compound & space group & functional & computed energy gap [eV] \\
\hline
Au1 Cu1 Sb2 Sn2 & P$\bar{4}$m2 & r²SCAN+rVV10 & 0.00 \\